Calculated properties

K2Hg7 (P-3m1) / DFT (r2SCAN) / formation energy from the elements: -0.25 eV/atom
O₂₀Sb₁₂Ti (I23, #197) / DFT (r2SCAN) / conduction-band density of states effective mass: 3.13 m_0 / lightest principal electron mass: 1.01 m_0 / effective electron mass mn* in the direction of largest mass: 1.01 m_0 / vertical energy gap from the conduction band edge to the next band up: 0.01 eV / hole DOS mass: 3.24 m_0 / mh* along the lightest direction: 1.68 m_0
HfInN₄Nb (Ima2, #46) / DFT (r2SCAN) / V/N: 13.2 Å³ per atom
BaGePt (P2₁3, #198) / r2SCAN, for the best-conducting or the mean polarisation / lowest plasmon energy for the electric field along the most conductive direction or averaged over directions: 10.74 eV
CuGaZr (P-6m2, #187) / DFT (r2SCAN) / formation energy from the elements: -0.51 eV/atom
CuMnS₂Tl (I-4m2, #119) / DFT (r2SCAN) / calculated density: 6.24 g/cm^3 / formation energy ΔEcp relative to the most competing phases: -13 meV atom⁻¹ / E_coh: 3.70 eV/atom
Br₆CeCs₂ (P-3m1, #164) / hybrid DFT (HSE06) / calculated direct band gap: 2.58 eV
LiNb₂Se₄ (P-3m1, #164) / r2SCAN+D4 / V/N: 19.8 Å³ per atom